DFT results

We ran SCAN+rVV10 on orthorhombic Sc$_5$BiSe$_4$ in Immm, no. 71 and found that its density of states within about 0.2 eV of the Fermi level is 0.554 states/eV per atom.
When rhombohedral RuGaH$_6$ in R$\bar{3}$, no. 148 is calculated with HSE06 (remark: doubtful: it relaxed to a cell whose proportions differ from the given one's by over 8%), the shear modulus (Hill average) is 30.58 GPa, the Young's modulus (Hill average) is 70.66 GPa, the elastic constant C11 is 72.43 GPa, the elastic constant C12 is -1.66 GPa, the elastic constant C13 is 21.21 GPa and the elastic constant C33 is 91.78 GPa.
When rhombohedral LiCoSe$_2$ in R$\bar{3}$m, no. 166 is calculated with OFR2, the theoretical band gap is 0.57 eV.
We ran LDA on orthorhombic Mo$_{2}$WTiSi$_{2}$Ge$_{6}$ in Imm2, #44 and found that its density of states within about 0.4 eV of the Fermi level is 0.337 states/eV per atom.